Simulation summary

We ran BEEF-vdW + harmonic transition-state theory on rescaled rev-vdW-DF2 geometries and vibrations on H out-diffusion at the Rh(111) surface (the most weakly bound atom of an adsorbed layer of 10.6 H atoms/nm² (6 per cell), with the others left on the surface, from its most stable site 2.15 to 4.3 Å deep to that up to 2.15 Å deep, no tunneling) (remark: not checked against measurements) and found that its decimal logarithm of the rate constant k in reciprocal seconds at 200 °C is 7.7, its decimal logarithm of the rate constant k in reciprocal seconds at 300 °C is 8.6 and its decimal logarithm of the rate constant k in reciprocal seconds at 400 °C is 9.2.